When La8GaAl2 (C2/m, #12) is calculated with r2SCAN, the permittivity at 633 nm (ε1) is -8.2 and the permittivity at 633 nm (ε2) is 26.
We ran r2SCAN on Cu3Au12Al (P4/mmm) and found that its states at the Fermi level per eV per atom of its element (Cu 3d) is 0.075, its states at the Fermi level per eV per atom of its element (Au 5d) is 0.11 and its states at the Fermi level per eV per atom of its element (Al 3p) is 0.48.
When SrPd4P2 (Cmmm, #65) is calculated with r2SCAN, the field gradient Vzz (Sr) is -3.80 ×10²¹ V/m², the field gradient's asymmetry (Sr) is 0.25, the quadrupole coupling size (Sr) is 28.0 MHz, the highest NQR line (Sr) is 4.65 MHz, the field gradient Vzz (P) is 6.96 ×10²¹ V/m² and the field gradient's asymmetry (P) is 0.10.
We ran r2SCAN on Nb2CuP (P21/m, #11) and found that its unscreened plasma energy of free electrons is 2.57 eV, its least unscreened plasma energy over polarisations is 2.25 eV, its lowest plasmon is 19.62 eV, its sunlight absorbed by an opaque piece is 44 %, its daylight through a 10 nm film is 21 % and its width of hyperbolic range is 0.00 eV.
We ran r2SCAN on Cu5Te2S2 (C2/m, #12) and found that its states at the Fermi level is 0.41 per eV per atom.
We ran r2SCAN on Co5Ge3 (Cmcm, #63) and found that its magnetic moment is 0.00 μB/atom.
When Mn2CoZnN (P4/mmm, #123) is calculated with r2SCAN, the electrons per atom (filled shells, Mn 3d) is 5.6, the band centre from the Fermi level (filled shells, Mn 3d) is -2.98 eV, the electrons per atom (filled shells, Co 3d) is 7.8, the band centre from the Fermi level (filled shells, Co 3d) is -2.24 eV, the electrons per atom (filled shells, Zn 3d) is 10 and the band centre from the Fermi level (filled shells, Zn 3d) is -7.59 eV.
We ran r2SCAN on Ca2Rh3PtSi4 (P-4m2, #115) and found that its unscreened plasma energy of free electrons is 4.14 eV, its least unscreened plasma energy over polarisations is 2.95 eV, its lowest plasmon is 17.79 eV, its plasmonic quality −ε1/ε2 at 633 nm is 0.90, its sunlight absorbed by an opaque piece is 36 % and its daylight through a 10 nm film is 41 %.
When Ca3Pd2Au (Cmmm) is calculated with r2SCAN, the mean Bader charge (Ca) is 1.35 e, the mean Bader charge (Pd) is -1.36 e and the mean Bader charge (Au) is -1.34 e.
We ran r2SCAN on CrNi8 (I4/mmm, #139) and found that its volume is 10.7 Å³/atom.
When Pt3Ag2Au (P-3m1, #164) is calculated with r2SCAN, the absorption of a small sphere in water (400 to 700 nm) is 20 μm²/μm³ and the absorption of a small sphere in water (700 to 1350 nm) is 4.0 μm²/μm³.
When Rb2TlCdBr6 (P21/c, #14) is calculated with r²SCAN+rVV10, the states at Fermi level with spin-orbit coupling is 0.26 per eV per atom.
We ran r²SCAN+rVV10 on RaYAgS3 (C2/m, #12) and found that its hole mass (along b) is 0.41 m_e, its hole mass (along c) is 0.77 m_e and its hole mass (normal to the bc plane) is 18 m_e.
When Mg7SBr12 (R-3) is calculated with r²SCAN+rVV10, the electrons per atom (filled shells, S 3p) is 5.5, the band centre from the valence band top (filled shells, S 3p) is -1.48 eV, the electrons per atom (filled shells, Br 4p) is 5.7 and the band centre from the valence band top (filled shells, Br 4p) is -1.64 eV.
We ran r²SCAN+rVV10 on C20H32Cl2MnN4O12 (P-1, #2) and found that its site moments (Mn) is 4.25 μB.
We ran r2SCAN on YPdCu (Cmcm, #63) and found that its field gradient Vzz (Y) is -3.81 ×10²¹ V/m², its field gradient's asymmetry (Y) is 0.92, its field gradient Vzz (Pd) is 7.41 ×10²¹ V/m², its field gradient's asymmetry (Pd) is 0.61, its quadrupole coupling size (Pd) is 118 MHz and its highest NQR line (Pd) is 33.3 MHz.